Simulation summary

Formula  Space group  System  Functional  Remark  Result
delta-gallium sesquioxide  -  neutral gallium vacancy defect (site 2 of 2), supercell of 40 atoms  r²SCAN  -  total spin magnetic moment of the cell 3 μ_B; largest atomic spin magnetic moment 0.295 μ_B
h-tungstia  P6/mmm, No. 191  substitutional silver on the tungsten site, 1/6 substitution  mTASK  doubtful: the moment doesn't fit the electron count, so bands are partly filled on this k-mesh  total spin magnetic moment of the cell 1.21 μ_B; largest atomic spin magnetic moment 0.125 μ_B
Cs2BaThS4  P2/m  neutral Ba vacancy, 32-atom cell  r2SCAN+D4  -  total spin magnetic moment of the cell 1.999 μ_B; largest atomic spin magnetic moment 0.266 μ_B
epsilon-indium(II) selenide  P-6m2, No. 187  substitutional chromium on the indium site (site 1 of 2), Cr doping level: 6.25%  TASK  doubtful: the moment doesn't fit the electron count, so bands are partly filled on this k-mesh  total spin magnetic moment of the cell 3.222 μ_B; largest atomic spin magnetic moment 3.405 μ_B
monoclinic Na2NiPbO4  P2/m, No. 10  substitutional fluorine on the oxygen site (next to 3 Na, 2 Ni and 1 Pb), F doping level: 6.25%  mTASK  -  total spin magnetic moment of the cell 8.997 μ_B; largest atomic spin magnetic moment 1.741 μ_B
hexagonal Ca4OCl6  P63mc, No. 186  substitutional fluorine on the oxygen site, 1/4 substitution  HSE06  doubtful  total spin magnetic moment of the cell 0.500 μ_B; largest atomic spin magnetic moment 0.055 μ_B
cubic Sr2TiCrO6  Fm-3m, No. 225  substitutional chlorine on the oxygen site, 1/24 substitution  HSEsol  -  total spin magnetic moment of the cell 9 μ_B; largest atomic spin magnetic moment 2.356 μ_B
sillimanite (Al2SiO5)  Pnma  As substituting for O (next to 1 Si), 1 in 20  WC  -  total spin magnetic moment of the cell 1 μ_B; largest atomic spin magnetic moment 0.283 μ_B
Sr2MnAsO6  I4/m  Br substituting for O (site 1 of 2), 1 in 24  WC  doubtful: the moment doesn't fit the electron count, so bands are partly filled on this k-mesh  total spin magnetic moment of the cell 16.85 μ_B; largest atomic spin magnetic moment 3.724 μ_B
rhombohedral scandium sesquiselenide (Sc2Se3)  R-3, No. 148  substitutional hafnium on the scandium site (site 3 of 3), 1/16 substitution  HSE06  doubtful  total spin magnetic moment of the cell 1 μ_B
AgCu4F8  C2/m  neutral Ag-on-Cu antisite (site 1 of 2), 26-atom cell  BEEF-vdW  -  total spin magnetic moment of the cell 5.996 μ_B; largest atomic spin magnetic moment 0.647 μ_B
orthorhombic BaGa4O7  Pmn21, No. 31  substitutional cadmium on the gallium site (site 1 of 2), 1/16 substitution  PBEsol  -  total spin magnetic moment of the cell 1 μ_B; largest atomic spin magnetic moment 0.292 μ_B
trigonal Cs2LiMnH6  P-3, No. 147  neutral helium interstitial defect, supercell of 30 atoms  LAK  -  total spin magnetic moment of the cell 6 μ_B; largest atomic spin magnetic moment 2.102 μ_B
orthorhombic dicalcium stannate (Ca2SnO4)  Imma, No. 74  substitutional gallium on the tin site, 1/4 substitution  r²SCAN  doubtful: the moment doesn't fit the electron count, so bands are partly filled on this k-mesh  total spin magnetic moment of the cell 0.899 μ_B; largest atomic spin magnetic moment 0.155 μ_B
triclinic Ga3BAs4  P1, No. 1  substitutional tellurium on the boron site, 1/4 substitution  LDA  -  total spin magnetic moment of the cell 0.960 μ_B; largest atomic spin magnetic moment 0.350 μ_B
hexagonal Ca2AgZn2P3  P63/mmc, No. 194  neutral silver vacancy defect, supercell of 48 atoms  PBEsol  doubtful  total spin magnetic moment of the cell 0.242 μ_B; largest atomic spin magnetic moment 0.035 μ_B
Na2SrSnCl6  R3  Zn substituting for Na (site 1 of 2), 1 in 8  TASK  -  total spin magnetic moment of the cell 1 μ_B; largest atomic spin magnetic moment 0.510 μ_B
hexagonal SrTa4O11  P6322, No. 182  substitutional iridium on the tantalum site (site 2 of 2), 1/8 substitution  PBEsol  -  total spin magnetic moment of the cell 2 μ_B; largest atomic spin magnetic moment 0.857 μ_B
trigonal In2Al4N5As  P3m1, No. 156  substitutional erbium on the indium site (site 2 of 2), 1/8 substitution  HSE06  doubtful  total spin magnetic moment of the cell 3 μ_B
M-gadolinium orthotantalate  -  substitutional zinc on the tantalum site, 1/8 substitution  PBEsol  -  total spin magnetic moment of the cell 53 μ_B; largest atomic spin magnetic moment 6.855 μ_B
triclinic Al7P4As3  P1, No. 1  neutral native phosphorus interstitial, supercell of 28 atoms  optB88-vdW  doubtful: the moment doesn't fit the electron count, so bands are partly filled on this k-mesh  total spin magnetic moment of the cell 0.667 μ_B; largest atomic spin magnetic moment 0.214 μ_B
monoclinic Cs2Li2ThSe4  C2/m, No. 12  neutral selenium vacancy defect (4-fold site), supercell of 27 atoms  MS1  -  total spin magnetic moment of the cell 0.000 μ_B; largest atomic spin magnetic moment 0.001 μ_B
SnGe  P-6m2  neutral Sn vacancy (site 2 of 3), 36-atom cell  PBEsol  doubtful  total spin magnetic moment of the cell 0.477 μ_B; largest atomic spin magnetic moment 0.045 μ_B
tetragonal K5CoSeO2  P4/mmm, No. 123  substitutional antimony on the selenium site, 1/4 substitution  r²SCAN  -  total spin magnetic moment of the cell 9 μ_B; largest atomic spin magnetic moment 1.907 μ_B
WIrCo2  Ama2  -  HSE06  -  total spin magnetic moment of the cell 19.68 μ_B; largest atomic spin magnetic moment 1.705 μ_B
tetragonal cesium tetrachloroplatinate(II) (Cs2PtCl4)  P4/mmm, No. 123  neutral cesium vacancy defect, supercell of 28 atoms  r²SCAN  -  total spin magnetic moment of the cell 1 μ_B; largest atomic spin magnetic moment 0.144 μ_B
monoclinic HfGe2SiO8  Pm, No. 6  neutral silicon vacancy defect, supercell of 48 atoms  r²SCAN  -  total spin magnetic moment of the cell 4 μ_B; largest atomic spin magnetic moment 0.670 μ_B
monoclinic KCu2NbSe4  Pm, No. 6  substitutional nickel on the copper site (site 2 of 2), 1/8 substitution  r²SCAN  -  total spin magnetic moment of the cell 1 μ_B; largest atomic spin magnetic moment 0.820 μ_B
Ba3ZrTi2O9  P-3m1  neutral F interstitial, 30-atom cell  PBEsol  -  total spin magnetic moment of the cell 1 μ_B; largest atomic spin magnetic moment 0.234 μ_B
tetragonal Ca2NiN2  I4/mmm, No. 139  substitutional indium on the nickel site, 1/6 substitution  r2SCAN+rVV10  doubtful: the moment doesn't fit the electron count, so bands are partly filled on this k-mesh  total spin magnetic moment of the cell 1.492 μ_B; largest atomic spin magnetic moment 1.126 μ_B
cubic perovskite cesium cadmium trichloride  -  neutral cesium vacancy defect, supercell of 40 atoms  optB88-vdW  doubtful: the moment doesn't fit the electron count, so bands are partly filled on this k-mesh  total spin magnetic moment of the cell 0.803 μ_B; largest atomic spin magnetic moment 0.032 μ_B
GaB4P4Sb  I-4  neutral Sb vacancy, 40-atom cell  LDA  doubtful  total spin magnetic moment of the cell 0.386 μ_B; largest atomic spin magnetic moment 0.067 μ_B